DFT results

crystal; symmetry; functional; remark; result
Hf₂TiN₂; Pnma; r2SCAN; -; "electrons per atom (filled shells, Hf 5d) 2.6; band centre from the Fermi level (filled shells, Hf 5d) -3.22 eV; electrons per atom (filled shells, Ti 3d) 2.7; band centre from the Fermi level (filled shells, Ti 3d) -2.47 eV; electrons per atom (filled shells, N 2p) 4.1; band centre from the Fermi level (filled shells, N 2p) -5.46 eV"
MnTeF₂; R3̄m; r²SCAN+U+rVV10; -; "colour CIELAB (L*) 67; colour CIELAB (a*) 18; colour CIELAB (b*) -16; colour CIELAB (C*) 24"
Sr₂Zn; C2/m; r2SCAN; -; "mean Bader basin volume (Sr) 34.1 Å³; mean Bader basin volume (Zn) 51.5 Å³"
CsLuZnS3; Cmcm; r²SCAN + SOC; -; r2SCAN gap with the coupling 3.04 eV
NpO2(IO3); Pna21; r2SCAN; -; "electrons per atom (filled shells, Np 6d) 1.4; band centre from the valence band top (filled shells, Np 6d) -4.35 eV; electrons per atom (filled shells, Np 5f) 3.8; band centre from the valence band top (filled shells, Np 5f) -1.35 eV; electrons per atom (filled shells, I 5p) 2.1; band centre from the valence band top (filled shells, I 5p) -6.40 eV"
Te₂SO₇; Pmn2₁; GW (G0W0@r²SCAN); -; "calculated least direct gap 5.86 eV; quasiparticle weight at valence top 0.78; quasiparticle weight at conduction bottom 0.82; calculated band gap with spin-orbit coupling 5.60 eV; calculated least direct gap with spin-orbit coupling 5.72 eV"
WPd₆Ga; P4/mmm; r2SCAN; metallic, and in good metals electrons carry most of the heat; "bulk over shear modulus 2.49; longitudinal sound speed 4.95 km/s; transverse sound speed 2.53 km/s; mean sound speed 2.84 km/s; Debye temperature 344 K; minimum lattice thermal conductivity 0.93 W/(m K)"
Zr₅GeSb₃; P6₃/mcm; r2SCAN; -; "interband ε2 (0.5 eV) 59; interband ε2 (0.75 eV) 47; interband ε2 (1 eV) 40; interband ε2 (1.25 eV) 43; interband ε2 (1.5 eV) 32; interband ε2 (2 eV) 17"